PBEsol ΔSCF on r2SCAN+rVV10 geometries predicts that a surface Mo atom (bonded to O and 10 Mo, and to N of the adsorbate; 1.0 Å below the adsorbate-free surface's top heavy atom; one of 2 alike) beside intact adsorbed ZrCp(NMe2)3 on (110) surface of molybdenum with a 2×1 superstructure of oxygen in threefold hollows at half-monolayer coverage (coverage 0.89 per nm²) (remark: its lab check passed, but had no case like this; at best metastable, as a reacted form is lower) has a core-level Mo 3d5/2 binding energy (from the Fermi level, calibrated to one measured line) of 227.99 eV and a core-level Mo 3d5/2 binding-energy shift (relative to the substrate's own line) of 0.10 eV.